[DFT-PBEsol] Zr8Cr [I4/mmm]: mean density of states in a window of roughly ±0.2 eV centred on EF = 1.466 states/eV per atom, Voigt–Reuss–Hill shear modulus = 26.68 GPa, VRH Young's modulus = 73.24 GPa, elastic tensor component C11 = 114.6 GPa, elastic tensor component C12 = 87.24 GPa, elastic tensor component C13 = 79.13 GPa
[DFT-PBEsol] TiNiCu2 [P2_1/m]: mean density of states in a window of roughly ±0.2 eV centred on EF = 0.682 states/eV per atom, Voigt–Reuss–Hill shear modulus = 49.75 GPa, VRH Young's modulus = 135.9 GPa, energy relative to the P4/nmm phase = 40.20 meV atom⁻¹, isotropic Poisson ratio (VRH) = 0.365, polycrystalline longitudinal sound velocity = 5.428 km s⁻¹
[AM05] CoPtNiSi3 [Pmm2], -3.6% uniaxial deformation along [100], cell otherwise fixed: mean density of states in a window of roughly ±0.2 eV centred on EF = 0.531 states/eV per atom
[SCAN] Al3NbMo4 [P4/mmm], biaxial ε∥ = -1.5%, (100) plane: mean density of states in a window of roughly ±0.2 eV centred on EF = 0.558 states/eV per atom
[DFT-PBEsol] Y2ScInP4 [I-4m2]: mean density of states in a window of roughly ±0.2 eV centred on EF = 0.135 states/eV per atom
[DFT-PBEsol] tetragonal rutile vanadium dioxide: mean density of states in a window of roughly ±0.2 eV centred on EF = 0.507 states/eV per atom, spin polarisation in the vicinity of the Fermi level = 81.72 %, highest spin moment of any atom = 0.861 μ_B
[DFT-PBEsol] Sb2RuFeO6 [Cm]: mean density of states in a window of roughly ±0.2 eV centred on EF = 0.661 states/eV per atom, spin polarisation in the vicinity of the Fermi level = -35.04 %, highest spin moment of any atom = 3.669 μ_B
[DFT-HSE06] BaNiPdP4 [I-4m2], -1% [100] uniaxial strain: mean density of states in a window of roughly ±0.2 eV centred on EF = 0.237 states/eV per atom, strain-induced change in total energy = 0.145 meV atom⁻¹, applied uniaxial stress (σ > 0 for tension) = -0.443 GPa
[DFT-r2SCAN] Hf5Au3 [P4/mmm]: mean density of states in a window of roughly ±0.2 eV centred on EF = 0.641 states/eV per atom, Voigt–Reuss–Hill shear modulus = 46.16 GPa, VRH Young's modulus = 125.2 GPa, elastic tensor component C11 = 202.2 GPa, elastic tensor component C12 = 98.77 GPa, elastic tensor component C13 = 133.7 GPa
[DFT-PBEsol] WCo2Al [Fm-3m], with the lattice vectors of TaCo2Al: mean density of states in a window of roughly ±0.2 eV centred on EF = 1.141 states/eV per atom, average Fermi velocity = 2.114 10⁵ m/s, spin polarisation in the vicinity of the Fermi level = -45.18 %, highest spin moment of any atom = 0.885 μ_B
[DFT (LDA)] Fe6InSb [P4/mmm], biaxial ε∥ = +2.4%, (001) plane: mean density of states in a window of roughly ±0.2 eV centred on EF = 0.973 states/eV per atom, spin polarisation in the vicinity of the Fermi level = -71.25 %, highest spin moment of any atom = 2.388 μ_B, magnetocrystalline anisotropy energy (positive for an easy axis) = -0.079 meV atom⁻¹, MAE per unit volume (positive for easy-axis anisotropy) = -0.993 MJ/m³, μ_orb of the most magnetic element = 0.060 μ_B
[AM05] In2PbFeCl6 [R-3], -0.8% [11-20] uniaxial strain: mean density of states in a window of roughly ±0.2 eV centred on EF = 0.756 states/eV per atom, spin polarisation in the vicinity of the Fermi level = -100 %, highest spin moment of any atom = 3.461 μ_B